Calculated properties

| crystal | case | theory | electronic DOS in a window of about ±0.4 eV centered on the Fermi energy [states/eV per atom] |
|---|---|---|---|
| R8 Ge | substitutional tin dopant (site 1 of 2), 6.25% Sn doping | RPBE | 0.164 |